DFT results

1. AlN, Ge-H pair (Ge_Al–H_i), charge 0, Cs symmetry: RPBE at r2SCAN's lattice bond length H-Ge (at the defect) 1.722 Å